We ran r2SCAN+rVV10 on one N2 molecule in amorphous SiO2 with one OH group to six Si (modelled as Si36O75H6) (at one cell's lowest site, centred 3.23 Å from the nearest atom of the undisturbed glass, closest contact N to O 3.16 Å) (remark: not checked against measurements; the glass is a bond-switching model) and found that its insertion energy (from the gas phase, negative when bound) is -0.33 eV and its change in zero-point energy on dissolution is 0.02 eV.